First-principles data

compound  space group  system  method  remark  isotropic ²⁷Al hyperfine coupling a [MHz]  axial ²⁷Al hyperfine coupling b (A∥ = a + 2b) [MHz]
wurtzite AlN  #186  Ge–Be complex (Ge(Al)–Be(Al)), charge +1, spin 1/2, about C1 symmetry, nucleus: Al with 4 N at 1.86 to 1.90 Å, 1.89 Å from the atom with the most spin  r²SCAN on HSE06 geometries  the isotropic part lacks core polarization  -27.2  0.80
corundum (Al2O3)  -  Ni interstitial, charge -1, spin 1/2, about C1 symmetry, nucleus: Al with 5 O at 1.83 to 2.07 Å and 1 Ni at 2.28 Å, 2.28 Å from the atom with the most spin  DFT-HSE06  this charge is never the stable one; the isotropic part lacks core polarization  456  12.9